Calculations on Fe7Se8 [P3121] with DFT-r2SCAN yield a NN Fe–Se separation of 2.46 angstrom. With DFT-r2SCAN, we obtain for Ba9Sc2Si6O24 [#148] a NN Si–O separation of 1.60 angstrom, a NN Sc–O separation of 2.08 angstrom and a NN Ba–O separation of 2.57 angstrom. Calculations on Cs4NaHg3F12 [#229] with DFT-r2SCAN yield a NN Hg–F separation of 2.19 angstrom, a NN Na–F separation of 2.36 angstrom and a NN Cs–F separation of 3.21 angstrom. Calculations on La3NiSiS7 [#1] with DFT-r2SCAN yield a NN Si–S separation of 2.10 angstrom, a NN Ni–S separation of 2.23 angstrom and a NN La–S separation of 2.85 angstrom. With DFT-r2SCAN, we obtain for Ba2In [#62] a NN Ba–In separation of 3.55 angstrom. With r2SCAN+rVV10, we obtain for cubic vacancy-ordered double perovskite Rb2SnI6 a NN Sn–I separation of 2.86 angstrom and a NN Rb–I separation of 4.07 angstrom. Calculations on C22H19CuN3O5S [#1] with r2SCAN+rVV10 yield a NN H–O separation of 1.00 angstrom, a NN H–C separation of 1.08 angstrom, a NN C–O separation of 1.24 angstrom, a NN N–C separation of 1.32 angstrom, a closest C–C contact distance of 1.36 angstrom and a NN O–S separation of 1.45 angstrom. With r2SCAN+rVV10, we obtain for La4AsP3 [Cmmm] a NN La–P separation of 3.02 angstrom and a NN La–As separation of 3.06 angstrom. Calculations on Tl3TiCl6 [#14] with r2SCAN+U+rVV10 yield a NN Ti–Cl separation of 2.41 angstrom and a NN Tl–Cl separation of 3.07 angstrom. Calculations on Ba2CuMgMo2F14 [#15] with r2SCAN+U yield a NN Cu–F separation of 1.91 angstrom, a NN Mg–F separation of 1.99 angstrom, a NN Mo–F separation of 2.03 angstrom and a NN Ba–F separation of 2.65 angstrom. With r2SCAN+rVV10, we obtain for Ca6RhBi2 [#189] a NN Ca–Rh separation of 3.01 angstrom and a NN Ca–Bi separation of 3.24 angstrom. Calculations on MgAlF6 [#225] with DFT-r2SCAN yield a NN Al–F separation of 1.79 angstrom and a NN Mg–F separation of 1.96 angstrom. With r2SCAN+rVV10, we obtain for Tl5Ag3(P2S6)2 [#15] a NN P–S separation of 2.02 angstrom, a NN Ag–S separation of 2.51 angstrom and a NN Tl–S separation of 3.11 angstrom. With r2SCAN+rVV10, we obtain for Rb2Cd2USe4 [#12] a NN Cd–Se separation of 2.72 angstrom, a NN U–Se separation of 2.78 angstrom and a NN Rb–Se separation of 3.36 angstrom. With DFT-r2SCAN, we obtain for NaYbMo2O8 [#82] a NN Mo–O separation of 1.78 angstrom, a NN Yb–O separation of 2.34 angstrom and a NN Na–O separation of 2.44 angstrom. Calculations on S [#20] with r2SCAN+rVV10 yield a closest S–S contact distance of 1.98 angstrom.